Cd4ZnSTe4 in #5
functional: LDA
theoretical E_gap: 0.49 eV

MgZrPd2 in #63
functional: PBEsol
theoretical E_gap: 0.00 eV

Mg2Pt in #140
functional: HSE12s
theoretical E_gap: 0.00 eV

RuNi4Al5 in P4/m
functional: HSE06
theoretical E_gap: 0.00 eV